PbTiO2Te (space group I4mm), at 20 GPa | PBE+SOC | calculated energy gap: 0.0 eV